crystal  symmetry  system  functional  static frequency of the lowest-lying zone-centre optic mode at room temperature by SCPH with a machine-learning interatomic potential [1/cm]
ordered Cs$_{0.5}$Rb$_{0.5}$SnI$_{3}$  Fm-3m  temperature: 300  PET-OMAD, anharmonic (SCPH), static frequency at 300 K, on a structure that the potential relaxed and DFT didn't  -14
CaCu(CO$_{3}$)$_{2}$  P-1  temperature: 300  PET-OMat, anharmonic (SCPH), static frequency at 300 K (on a structure that the potential relaxed and DFT didn't)  40
BaCu$_{2}$AcO$_{5}$  P4/mmm  temperature: 300  PET-MAD, anharmonic (SCPH), static frequency at 300 K, on a structure that the potential relaxed and DFT didn't  44